ωB97M-V/SMD//B3LYP-D4 gives the aqueous oxidation of the Ge-Si bond of GeH2-Si on an edge of a ten-atom cage cut from silicon and capped with H, as on a (100) face, with Si elsewhere (a cluster model of SiGe) by HO2⁻ (stepwise oxidation mechanism, 3 additional explicit waters, etchant concentration 1 mol/L) (remark: this method missed its lab check; ωB97M-V's barriers for Ge and SiGe are far above those from measured etch rates) a ΔE‡_elec(gas) contribution to ΔG‡ (25 °C) of -103.9 kJ mol⁻¹, a solvation contribution to the Gibbs free energy of activation (implicit solvent, 25 °C) of 110.3 kJ mol⁻¹, a zero-point vibrational energy (ZPVE) contribution to the Gibbs energy of activation at 25 °C of 0.4 kJ mol⁻¹, a thermal enthalpy contribution to the Gibbs free energy of activation at 25 °C of 3.7 kJ mol⁻¹ and a ΔG‡ − ΔH‡ at 25 °C (entropic term, −TΔS‡) of 45.8 kJ mol⁻¹.

r2SCAN+rVV10 gives the etch step *MoOF3 + *F → MoOF4(g) (the Mo is an adatom, and takes F from the terrace) on Mo(110) with 0.9 F per nm² on its terrace (1.12 nm² cell) (remark: other bonds change too) a Bader charge of the reacting F at the TS of -0.75 e.

scalar-relativistic CCSD(T) gives an isolated pair of neutral Ag and Pt atoms (lowest electronic state found, relative to the separate atoms) (remark: not checked against measurements; lacks spin-orbit coupling, which matters here) a pair interaction energy at an interatomic distance of 1.8 Å of 6.188 eV, a pair interaction energy at an interatomic distance of 2 Å of 0.896 eV, a pair interaction energy at an interatomic distance of 2.2 Å of -1.232 eV and a pair interaction energy at an interatomic distance of 2.4 Å of -2.047 eV.

PBE0-D3(BJ) gives the gas-phase reaction PH2(OtBu) → PH2 + OtBu (remark: not checked against measurements) a bond strength as the dissociation enthalpy at T = 298 K of 312.4 kJ mol⁻¹ and a reaction entropy at a temperature of 298 K and a pressure of 1 bar of 171 J/(mol K).

HISS predicts that a Ge dangling bond bonded to two O atoms and one Ge atom near the interface between GeO₂ and Ge(001) in model 2 (1.1 Å into the amorphous GeO2 from interface 1, total charge 0, reaction: Ge• + HF → Ge-F + H) (remark: one path at one site in one model; an end point may not be fully relaxed; the path dips below its start; not checked against measurements) has an energy of reaction (final minus initial state) of 0.99 eV.

GGA-PBEsol predicts that wurtzite GaN with Sb on 33.3% of the cation sites (stress-free, one quasi-random Ga32Sb16N48 cell, single domain) (remark: the same calculation in r2SCAN+rVV10 missed its lab check; functionals disagree widely) has a piezoelectric modulus d33 of -5.8 pm/V and a d33,f piezo coefficient of a clamped thin film (c-axis direction) of -5.74 pm/V.

DD-r2SCAN gives iridium substituting for silicon (Ir(Si)) in 4H-SiC [P6₃mc] (lowest formation energy configuration for each q) (remark: not checked against measurements) a lowest of the three principal elastic dipole components, charge +1, Fermi level pinned to the VBM (positive = lattice dilation) of 5.2 eV, a middle principal elastic dipole moment at charge +1, Fermi level at VBM (sign convention: positive expands the crystal) of 9.7 eV and a largest elastic dipole eigenvalue at charge +1, Fermi energy at the valence-band maximum (positive if the lattice expands) of 9.7 eV.

transition-state theory on r2SCAN+rVV10 gives the reaction O-[C4H12NSi]* + Ru(EtCp)(NC4H4) → O-Ru(NC4H4)* + [C4H12NSi]EtCp (Ru(EtCp)(NC4H4) = (ethylcyclopentadienyl)(pyrrolyl)ruthenium) at a full inhibitor layer of bis(dimethylamino)dimethylsilane (bound by SiMe2(NMe2)2 + H* → SiC4H12N* + C2H7N; 2.1 per nm²) on amorphous SiO₂ with 4.1 OH/nm² (1.45 nm² supercell, gas pressure 10 Pa) (remark: not checked against measurements; a higher saddle may lie on the way; from a constrained structure, not a true saddle; one patch of a glass that a learned potential made; the slab has a lower form; with estimated vibrations) a log10 of the prefactor of the reaction from the adsorbed state in s⁻¹ at 250 °C of 11.8 and a base-10 logarithm of the unimolecular rate constant from the adsorbed state in s⁻¹ at 250 °C of -23.4.